When diethylzinc adsorbed on a full inhibitor layer of butanethiol (bound by BuSH → C4H9S* + ½ H2; 5.9 per nm²) on bare Mo(110) surface (1.54 nm² of surface per supercell) is calculated with r²SCAN+rVV10, the shortest distance from the molecule's Zn to an inhibitor's H is 2.79 Å, the height of the precursor's Zn above the undisturbed layer's top heavy atom is 2.8 Å and the net Bader charge of the adsorbed molecule is 0.00 e.